First-principles data

hydroxylated α-cristobalite SiO2(101) (single silanols, 4.9 OH/nm²), band of the O-H stretch of weakly hydrogen-bonded OH bonded to Si (the higher in wavenumber of 2 such; 2 modes per cell) at the reacting site before the step O-SiMe3* + AlMe3 → O-AlMe2* + SiMe4 (earlier: SiMe3(NMe2) binds at O-H and loses NMe2 as HNMe2), 1.6 nm² per periodic cell
functional: r2SCAN+rVV10
remark: such values missed their lab check in r2SCAN+rVV10
intensity-weighted band centre (harmonic): 3751 cm^-1
harmonic freq. (deuterated, H → D): 2732 cm^-1

Nb_4 supported on bare W2N(001) with the tetragonal β-Mo2N structure
functional: DFT (PBEsol)
remark: the surface is metastable, as it has a lower form; the same calculation in r2SCAN+rVV10 missed its lab check; reactions weren't searched for, so a lower one may exist
ΔE (surface-bond-breaking vs lowest-energy intact configuration): -0.24 eV

a-Ga-Zn-O (cation ratio Ga:Zn = 1:2), O atom (bonded to 1 Ga and 2 Zn; 3.11 Å from the defect) at interstitial H (charge +1; as a hydroxyl; nearest metals Zn at 2.3 Å, Zn at 2.5 Å, Ga at 2.6 Å, Zn at 2.8 Å and Ga at 2.9 Å)
functional: r2SCAN meta-GGA
remark: not checked against measurements; a learned potential made the glass; includes a lasting rearrangement of the glass; without the cell's charged background, about 0.2 eV higher per unit of positive charge; with the core hole its sign may differ
initial-state ΔBE(O 1s) vs. the O mean in the defect-free film: -0.31 eV
ΔEB(O 1s, initial state) with respect to the same site in the defect-free cell: 0.38 eV

amorphous multicomponent oxide with In, Ga and Zn cations in a mole ratio of 1:1:2, Ga atom (bonded to 4 O; 2.91 Å from the defect) at an O vacancy (charge +2; the missing O was bonded to 2 Ga and 1 Zn; nearest metals Zn at 2.6 Å, Ga at 2.9 Å, Ga at 3.0 Å, Zn at 3.1 Å and Zn at 3.2 Å)
functional: HSE06 on r2SCAN geometries
remark: such values missed their lab check; a learned potential made the glass; includes a lasting rearrangement of the glass
⁷¹Ga NMR quadrupolar coupling parameter C_Q: 36.4 MHz

α-Ge, N_Ge-v_Ge, at the measured lattice, charge 0, spin 1/2, about Cs symmetry, nucleus: Ge with 3 Ge at 2.47 to 2.55 Å, 3.53 Å from the atom with the most spin, mean of 2 alike
functional: HSE06 hybrid DFT
remark: probably depends on the cell's size; sensitive to the k-mesh; the isotropic part lacks core polarization
⁷³Ge hyperfine principal value A1 (ordered by increasing magnitude): -31.4 MHz
intermediate-magnitude principal value of the ⁷³Ge hyperfine tensor: -32.4 MHz
germanium-73 hyperfine interaction along the principal axis of strongest coupling: -37.2 MHz

bare Rh(111), band of the C-O stretch of CO bonded to three Rh (one mode per cell) at the reacting site after the step Ni(CO)4 → Ni(CO)3* + CO*, 1.0 nm² cell
functional: r2SCAN+rVV10
remark: such values missed their lab check in r2SCAN+rVV10; the product may have lower forms
harmonic frequency: 1766 cm^-1

Mo at the Σ27 (115)[1-10] symmetric tilt grain boundary in fcc Cu, substituting for Cu 2.6 Å from the boundary plane, one solute atom per 1.00 nm²
functional: r2SCAN meta-GGA
remark: this method missed its lab check
E_seg vs. substitutional solute in bulk Cu (E_seg < 0: segregation favored): -0.04 eV

Hf-doped layered hexagonal ZnO with charge-compensating cation vacancies (Hf on 2.08%, vacancies on 2.08% of cation sites), layers held flat, fully relaxed, single Zn46HfO48 SQS
functional: DFT-LDA
remark: the same calculation in HSE06 missed its lab check
calculated band gap Eg (counting any defect levels): 1.16 eV

NH2 adsorbate on the Si/Ti-terminated Ti5Si3(0001) facet
functional: rev-vdW-DF2
remark: the program warned about an electronic state
shortest N–Ti bond length between adsorbate and surface: 2.12 Å
N-H bond length of the adsorbed species: 1.04 Å

Ta2AlC (space group P6_3/mmc), rhodium diffusion by exchange with a vacancy, on the Al sublattice, in a pair with one Al vacancy
functional: r2SCAN meta-GGA
magnetic moment of Rh in the lowest-energy state: 0 μ_B
defect relaxation volume in the ground state: 2.7 Å3
minimum Rh-Al distance in the ground state: 2.56 Å
minimum Rh-Ta distance in the ground state: 2.73 Å

bimolecular gas-phase abstraction step NH2 + Zn(C2H5)2 → NH3 + Zn(CH3CH)(C2H5)
functional: transition-state theory with Eckart tunneling on ωB97M-V//ωB97X-D3(BJ)
log₁₀ of the rate coefficient in cm³ molecule⁻¹ s⁻¹ at 100 °C in the high-pressure limit: -15.4
log₁₀ of the rate coefficient in cm³ molecule⁻¹ s⁻¹ at 200 °C in the high-pressure limit: -14.9
log₁₀ of the rate coefficient in cm³ molecule⁻¹ s⁻¹ at 300 °C in the high-pressure limit: -14.5
log₁₀ of the rate coefficient in cm³ molecule⁻¹ s⁻¹ at 400 °C in the high-pressure limit: -14.2

fluorinated monoclinic HfO2(001), with 7.6 bridging F per nm², Si atom (bonded to 4 F, and to O of the surface) of intact adsorbed SiF4, coverage 0.95 per nm²
functional: PBEsol ΔSCF on r2SCAN+rVV10 geometries
remark: not checked against measurements; one of several forms of this termination; the surface is metastable, as it has a lower form; at best metastable, as a reacted form is lower
Si 2p3/2 chemical shift referenced to the silicon atom bonded to 4 F in the free SiF4 molecule: -2.14 eV